Simulation summary

AlCl2I/NiAl(110) with mixed Al/Ni termination by rev-vdW-DF2 (remark: a pose with a barely broken bond is lower; some starts fell apart, so it may be short-lived) => shortest Al–Ni bond length between adsorbate and surface 2.31 Å, shortest bond between an Al atom of the adsorbate and an Al atom of the surface 3.04 Å, shortest Cl–Al bond length between adsorbate and surface 2.59 Å, shortest I–Ni bond length between adsorbate and surface 2.78 Å, longest Al–Cl bond in the adsorbed species 2.23 Å, d(Al–I) in the adsorbate 2.72 Å
AlCl adsorbed on the Ni (111) facet by rev-vdW-DF2 => shortest Al–Ni bond length between adsorbate and surface 2.35 Å, d(Al–Cl) in the adsorbate 2.09 Å